Simulation summary

| Compound | System | Theory | Remark | Result |
|---|---|---|---|---|
| α-cristobalite SiO$_2$(101) surface with a coverage of 4.9 F/nm² | etch step (*O)SiF3 + HF(g) + H2O(g) → *OH + H2O(g) + SiF4(g) (HF breaking the last Si-O back bond, with H2O as the proton's relay; once the site has reacted with 2 HF), 1.63 nm² cell | r2SCAN+rVV10 | not checked against measurements | simultaneous adsorption energy of both reactant molecules (below zero when bound) -1.24 eV; energy of reaction for infinitely separated reactants and products -0.13 eV; reaction energy ΔE$_r$ (free reactants to adsorbed products, desorption excluded) -1.21 eV; ΔE$_{des}$ for removal of both gas-phase products 1.08 eV |
| H-terminated Si(110) (one H per surface Si atom) | etch step (*Si)SiF3 + HF(g) + HF(g) → *SiH + HF(g) + SiF4(g) (HF breaking the last Si-Si back bond, with a second HF as the proton's relay; once the site has reacted with 2 HF), 1.25 nm² cell | HSE06-D3(BJ)//r2SCAN+rVV10 with a ωB97M-V cluster correction | not checked against measurements | simultaneous adsorption energy of both reactant molecules (below zero when bound) -0.55 eV |